Calculated properties

## amorphous GaZnO_x (Ga/Zn = 1/1), O atom (bonded to 2 Ga and 1 Zn; 2.49 Å from the defect) at interstitial H (charge -1; as H on metal; nearest metals Zn at 1.6 Å, Ga at 2.1 Å, Ga at 2.4 Å, Zn at 3.0 Å and Zn at 3.1 Å)
r2SCAN results
remark: such values missed their lab check; a learned potential made the glass; usually not the lowest form at this charge
NQCC C_Q for ¹⁷O: 4.85 MHz
ηQ: 0.34

## amorphous GaZnO_x (Ga/Zn = 2/1), O atom (bonded to 3 Ga at 1.83 to 1.91 Å), quenched, defect-free, sample ID 7
r2SCAN results
remark: such values missed their lab check; a learned potential made the glass
NQCC C_Q for ¹⁷O: 5.75 MHz
ηQ: 0.22

## amorphous InGaO_x (In/Ga = 1/5), O atom (bonded to 3 Ga; 3.79 Å from the defect) at interstitial H (charge +1; as a hydroxyl; nearest metals Ga at 2.4 Å, Ga at 2.5 Å, Ga at 2.6 Å, Ga at 2.8 Å and Ga at 3.1 Å)
LAK on r²SCAN geometries results
remark: such values missed their lab check; a learned potential made the glass; includes a lasting rearrangement of the glass
NQCC C_Q for ¹⁷O: 6.33 MHz

## non-crystalline In–Ga–Zn oxide with [In]:[Ga]:[Zn] = 2:3:1, O atom (bonded to 2 In and 2 Zn; 3.99 Å from the defect) at an O vacancy (charge +2; the missing O was bonded to 1 In, 2 Ga and 1 Zn; nearest metals Zn at 2.2 Å, Ga at 2.3 Å, Ga at 2.3 Å, In at 2.5 Å and Ga at 3.3 Å)
HSE06 on r²SCAN geometries results
remark: such values missed their lab check; a learned potential made the glass; includes a lasting rearrangement of the glass
NQCC C_Q for ¹⁷O: 1.06 MHz

## non-crystalline In–Ga–Zn oxide with [In]:[Ga]:[Zn] = 3:2:1, O atom (bonded to 2 In and 1 Zn; to 2 In, 1 Ga and 1 Zn without the defect; 3.51 Å from the defect) at interstitial H (charge +1; as a hydroxyl; nearest metals Ga at 2.5 Å, In at 2.6 Å, In at 2.7 Å, In at 2.8 Å and In at 2.8 Å)
HSE06 on r²SCAN geometries results
remark: such values missed their lab check; a learned potential made the glass
NQCC C_Q for ¹⁷O: 4.26 MHz

## amorphous InGaO_x (In/Ga = 1/2), O atom (bonded to 3 Ga; 2.89 Å from the defect) at an O vacancy (charge +2; the missing O was bonded to 3 Ga; nearest metals Ga at 2.1 Å, Ga at 2.4 Å, Ga at 2.5 Å, In at 3.2 Å and Ga at 3.3 Å)
LAK on r²SCAN geometries results
remark: such values missed their lab check; a learned potential made the glass
NQCC C_Q for ¹⁷O: 5.72 MHz

## amorphous In-Zn oxide (In:Zn = 2:1), O atom (bonded to 2 In and 2 Zn; 2.87 Å from the defect) at an O vacancy with one H 2.7 Å away (charge -1; as H on metal; the missing O was bonded to 3 In and 1 Zn; the metals nearest to the vacant site are In at 1.5 Å, In at 2.1 Å, Zn at 2.2 Å, In at 2.4 Å and In at 3.7 Å)
HSE06 on r²SCAN geometries results
remark: such values missed their lab check; a learned potential made the glass; it may ionize in a larger cell; metals trap two of the electrons, and in HSE06 such forms are almost never as stable as charge +1; the sign means little, as η is near 1
NQCC C_Q for ¹⁷O: 2.52 MHz

## non-crystalline In–Ga–Zn oxide with [In]:[Ga]:[Zn] = 1:3:6, O atom (bonded to 1 In, 1 Ga and 1 Zn; 3.22 Å from the defect) at interstitial H (charge -1; as H on metal; nearest metals Zn at 1.6 Å, Zn at 1.7 Å, Zn at 2.9 Å, Zn at 3.1 Å and Zn at 3.2 Å)
HSE06 on r²SCAN geometries results
remark: such values missed their lab check; a learned potential made the glass; usually not the lowest form at this charge; includes a lasting rearrangement of the glass
NQCC C_Q for ¹⁷O: 6.37 MHz

## amorphous In-Ga oxide (In:Ga = 2:1), O atom (bonded to 4 In; 2.82 Å from the defect) at an O vacancy holding one H (charge -1; as H on metal; the missing O was bonded to 2 In and 2 Ga; nearest metals In at 1.9 Å, Ga at 1.9 Å, Ga at 2.1 Å, In at 2.6 Å and Ga at 3.5 Å)
LAK on r²SCAN geometries results
remark: such values missed their lab check; a learned potential made the glass; metals trap two of the electrons, and in HSE06 such forms are almost never as stable as charge +1
NQCC C_Q for ¹⁷O: -1.87 MHz

## amorphous InZnO_x (In/Zn = 5/1), O atom (bonded to 3 In and 1 Zn at 1.94 to 2.42 Å), quenched, defect-free, sample ID 3
r2SCAN results
remark: such values missed their lab check; a learned potential made the glass
NQCC C_Q for ¹⁷O: -1.56 MHz
ηQ: 0.45

## non-crystalline In–Ga–Zn oxide with [In]:[Ga]:[Zn] = 1:1:2, O atom (bonded to 2 Ga and 1 Zn; 2.63 Å from the defect) (the lower in coupling of 2 such) at an O vacancy with one H 3.7 Å away (charge -1; as H on metal; the missing O was bonded to 2 Ga and 1 Zn; the metals nearest to the vacant site are Zn at 1.4 Å, In at 1.9 Å, Zn at 2.3 Å, Ga at 3.0 Å and Zn at 3.3 Å)
LAK on r²SCAN geometries results
remark: such values missed their lab check; a learned potential made the glass; metals trap two of the electrons, and in HSE06 such forms are almost never as stable as charge +1
NQCC C_Q for ¹⁷O: 4.45 MHz

## amorphous GaZnO_x (Ga/Zn = 1/5), O atom (bonded to 1 Ga and 2 Zn; 2.98 Å from the defect) at an O vacancy (charge 0; the missing O was bonded to 1 Ga and 2 Zn; nearest metals Zn at 1.6 Å, Zn at 1.6 Å, Ga at 1.6 Å, Zn at 3.2 Å and Zn at 3.4 Å)
HSE06 on r²SCAN geometries results
remark: such values missed their lab check; a learned potential made the glass
NQCC C_Q for ¹⁷O: 5.07 MHz

## amorphous InZnO_x (In/Zn = 1/2), O atom (bonded to 1 In and 2 Zn; 3.86 Å from the defect) at interstitial H (charge -1; as a hydroxyl; nearest metals Zn at 2.3 Å, In at 2.4 Å, Zn at 2.5 Å, Zn at 2.6 Å and In at 3.1 Å)
LAK on r²SCAN geometries results
remark: such values missed their lab check; a learned potential made the glass; it may ionize in a larger cell; metals trap two of the electrons, and in HSE06 such forms are almost never as stable as charge +1; includes a lasting rearrangement of the glass
NQCC C_Q for ¹⁷O: 3.84 MHz

## non-crystalline In–Ga–Zn oxide with [In]:[Ga]:[Zn] = 2:1:2, O atom (bonded to 2 In and 1 Ga; 3.66 Å from the defect) at an O vacancy holding one H (charge -1; as H on metal; the missing O was bonded to 2 In and 1 Ga; nearest metals Ga at 1.6 Å, In at 1.6 Å, In at 2.8 Å, Ga at 3.2 Å and Zn at 3.5 Å)
HSE06 on r²SCAN geometries results
remark: such values missed their lab check; a learned potential made the glass; it may ionize in a larger cell; metals trap two of the electrons, and in HSE06 such forms are almost never as stable as charge +1
NQCC C_Q for ¹⁷O: 5.56 MHz

## amorphous GaZnO_x (Ga/Zn = 1/2), O atom (bonded to 2 Ga and 1 Zn at 1.85 to 1.95 Å), quenched, defect-free, sample ID 7
HSE06 on r²SCAN geometries results
remark: such values missed their lab check; a learned potential made the glass
NQCC C_Q for ¹⁷O: 6.20 MHz

## amorphous InZnO_x (In/Zn = 1/5), O atom (bonded to 4 Zn; 3.44 Å from the defect) at interstitial H (charge +1; as a hydroxyl; nearest metals Zn at 2.4 Å, Zn at 2.4 Å, Zn at 2.5 Å, Zn at 2.6 Å and Zn at 2.7 Å)
HSE06 on r²SCAN geometries results
remark: such values missed their lab check; a learned potential made the glass; includes a lasting rearrangement of the glass
NQCC C_Q for ¹⁷O: -2.12 MHz

## amorphous GaZnO_x (Ga/Zn = 5/1), O atom (bonded to 2 Ga and 1 Zn at 1.86 to 1.93 Å), quenched, defect-free, sample ID 7
r2SCAN results
remark: such values missed their lab check; a learned potential made the glass
NQCC C_Q for ¹⁷O: 5.48 MHz
ηQ: 0.30

## amorphous-phase Ga₂O₃, O atom (bonded to 3 Ga; 2.90 Å from the defect) at an O vacancy with one H 2.9 Å away (charge -1; as H on metal; the missing O was bonded to 3 Ga; the metals nearest to the vacant site are Ga at 1.3 Å, Ga at 1.6 Å, Ga at 2.6 Å, Ga at 3.5 Å and Ga at 3.5 Å)
LAK on r²SCAN geometries results
remark: such values missed their lab check; a learned potential made the glass; metals trap two of the electrons
NQCC C_Q for ¹⁷O: 4.65 MHz

## non-crystalline In–Ga–Zn oxide with [In]:[Ga]:[Zn] = 1:2:1, O atom (bonded to 2 Ga and 2 Zn at 1.88 to 2.23 Å), quenched, defect-free, sample ID 6
r2SCAN results
remark: such values missed their lab check; a learned potential made the glass
NQCC C_Q for ¹⁷O: 3.91 MHz
ηQ: 0.28

## non-crystalline In–Ga–Zn oxide with [In]:[Ga]:[Zn] = 2:1:3, O atom (bonded to 3 In and 1 Zn; 3.75 Å from the defect) at interstitial H (charge -1; as a hydroxyl; nearest metals Zn at 2.4 Å, Ga at 2.4 Å, In at 2.6 Å, In at 2.8 Å and Zn at 3.0 Å)
r2SCAN results
remark: such values missed their lab check; a learned potential made the glass; metals trap two of the electrons, and in HSE06 such forms are almost never as stable as charge +1
NQCC C_Q for ¹⁷O: 2.63 MHz
ηQ: 0.54

## amorphous InGaO_x (In/Ga = 1/1), O atom (bonded to 1 In and 2 Ga; 3.64 Å from the defect) at an O vacancy (charge +2; the missing O was bonded to 3 In and 1 Ga; nearest metals In at 2.0 Å, In at 2.1 Å, Ga at 2.3 Å, In at 2.5 Å and Ga at 3.3 Å)
HSE06 on r²SCAN geometries results
remark: such values missed their lab check; a learned potential made the glass
NQCC C_Q for ¹⁷O: 6.12 MHz

## amorphous In-Ga-Zn oxide (In:Ga:Zn = 3:1:1), O atom (bonded to 2 In and 2 Zn; 2.98 Å from the defect) at an O vacancy (charge +2; the missing O was bonded to 2 In and 2 Zn; nearest metals Zn at 2.2 Å, In at 2.5 Å, Zn at 2.6 Å, In at 2.7 Å and Zn at 3.6 Å)
LAK on r²SCAN geometries results
remark: such values missed their lab check; a learned potential made the glass
NQCC C_Q for ¹⁷O: 3.03 MHz

## amorphous InGaZnO₄ quenched at 3 K/ps, O atom (bonded to 1 In, 1 Ga and 1 Zn; 3.05 Å from the defect) at an O vacancy (charge 0; the missing O was bonded to 2 In and 2 Zn; nearest metals In at 1.9 Å, In at 1.9 Å, Zn at 2.2 Å, Zn at 2.3 Å and Ga at 3.4 Å)
LAK on r²SCAN geometries results
remark: such values missed their lab check; a learned potential made the glass
NQCC C_Q for ¹⁷O: 4.40 MHz